Formula & Space group & Method & Result \\
\hline
Sc-Pd-Zn-In compound Sc4PdZn2In & R-3m & r²SCAN & Im ε_inter at ħω = 3 eV 11; Im ε_inter at ħω = 5 eV 10 \\
TlTi5Se8 & C2/m & r²SCAN & Im ε_inter at ħω = 3 eV 7.6; Im ε_inter at ħω = 5 eV 9.1 \\
Au5GeSb4 & I4/mmm & r²SCAN & Im ε_inter at ħω = 3 eV 7.5; Im ε_inter at ħω = 5 eV 3.3 \\
Zn-Al-Sn compound ZnAlSn & P4/nmm & r²SCAN & Im ε_inter at ħω = 3 eV 8.4; Im ε_inter at ħω = 5 eV 1.8 \\
Ca-Zn compound CaZn13 & Fm-3c & r²SCAN & Im ε_inter at ħω = 0.5 eV 38; Im ε_inter at ħω = 0.75 eV 40; Im ε_inter at ħω = 1 eV 56; Im ε_inter at ħω = 1.25 eV 72; Im ε_inter at ħω = 1.5 eV 57; Im ε_inter at ħω = 2 eV 47 \\
Zr2Te & C2/m & r²SCAN+rVV10 & Im ε_inter at ħω = 3 eV 12; Im ε_inter at ħω = 5 eV 8.8 \\
Ni4Ca2GeP3 & P-4m2 & r²SCAN & Im ε_inter at ħω = 0.5 eV 53; Im ε_inter at ħω = 0.75 eV 30; Im ε_inter at ħω = 1 eV 24; Im ε_inter at ħω = 1.25 eV 21; Im ε_inter at ħω = 1.5 eV 13; Im ε_inter at ħω = 2 eV 10 \\
calcium lanthanum antimonide (CaLa4Sb5) & Immm & r²SCAN+rVV10 & Im ε_inter at ħω = 3 eV 10; Im ε_inter at ħω = 5 eV 9.3 \\
vanadium platinum germanide (V6PtGe) & Pm-3 & r²SCAN & Im ε_inter at ħω = 0.5 eV 91; Im ε_inter at ħω = 0.75 eV 47; Im ε_inter at ħω = 1 eV 52; Im ε_inter at ħω = 1.25 eV 58; Im ε_inter at ħω = 1.5 eV 50; Im ε_inter at ħω = 2 eV 36 \\
Co2Pt & I4/mmm & r²SCAN & Im ε_inter at ħω = 0.5 eV 72; Im ε_inter at ħω = 0.75 eV 51; Im ε_inter at ħω = 1 eV 45; Im ε_inter at ħω = 1.25 eV 41; Im ε_inter at ħω = 1.5 eV 33; Im ε_inter at ħω = 2 eV 24 \\
Hf4C2Se & R-3m & r²SCAN & Im ε_inter at ħω = 3 eV 7.8; Im ε_inter at ħω = 5 eV 11 \\
lanthanum cobalt ruthenium silicide (LaCoRuSi2) & I-4m2 & r²SCAN & Im ε_inter at ħω = 3 eV 10; Im ε_inter at ħω = 5 eV 7.7 \\
Ni-Ir-Pt compound Ni2IrPt & R-3m & r²SCAN & Im ε_inter at ħω = 0.5 eV 141; Im ε_inter at ħω = 0.75 eV 104; Im ε_inter at ħω = 1 eV 68; Im ε_inter at ħω = 1.25 eV 42; Im ε_inter at ħω = 1.5 eV 34; Im ε_inter at ħω = 2 eV 23 \\
AuCu3-type Sn3Yb & - & r²SCAN & Im ε_inter at ħω = 0.5 eV 146; Im ε_inter at ħω = 0.75 eV 110; Im ε_inter at ħω = 1 eV 92; Im ε_inter at ħω = 1.25 eV 64; Im ε_inter at ħω = 1.5 eV 46; Im ε_inter at ħω = 2 eV 26 \\
Y4GaI5 & C2/m & r²SCAN+rVV10 & Im ε_inter at ħω = 0.5 eV 1.7; Im ε_inter at ħω = 0.75 eV 0.87; Im ε_inter at ħω = 1 eV 1.4; Im ε_inter at ħω = 1.25 eV 4.3; Im ε_inter at ħω = 1.5 eV 7.2; Im ε_inter at ħω = 2 eV 6.1 \\
nickel iridium silicide (NiIrSi2) & Pmm2 & r²SCAN & Im ε_inter at ħω = 3 eV 18; Im ε_inter at ħω = 5 eV 13 \\